With r²SCAN, we obtain for UPO (P4/nmm) (remark: doubtful) an elastic Debye temperature θ_D of 369.5 K.
With HSE, we obtain for NbVO4 (Pmn21) a total magnetic moment per atom of 0.33 μB/atom.
Calculations on WCu8 (I4/mmm) with GGA-PBEsol (remark: without LO-TO splitting) yield a highest-frequency Γ mode without LO–TO splitting of 274 cm-1.
With GGA-PBEsol, we obtain for CdLa2MnO6 (R-3) an isotropic Poisson ratio (VRH) of 0.384, a polycrystalline longitudinal elastic wave velocity v_l of 5.243 km s⁻¹, a transverse wave speed c_T in a polycrystalline solid of 2.278 km s⁻¹ and an elastic Debye temperature θ_D of 328.0 K.
With PET-MAD-S 1.6 (machine-learned potential), we obtain for NaHg2GaS4 (I-42m) a volume of 24.6 Å³ per atom.
Calculations on PbTi2SnO6 (Amm2) (uniaxial [100] strain of -0.5%) with DD-r2SCANH yield a theoretical direct gap E_g,dir of 2.915 eV.
Calculations on ordered Mg0.2Cd0.8S0.6Te0.1Se0.3 (Pm) with GGA-PBEsol yield a volume of 26.1 Å³ per atom.
With mBEEF, we obtain for Li3AsSSe3 (Amm2) (Cm ordered phase, 42% dissimilar pairs) (remark: doubtful: it includes the strain energy of another functional's geometry) a formation energy from the elements of -0.71 eV/atom.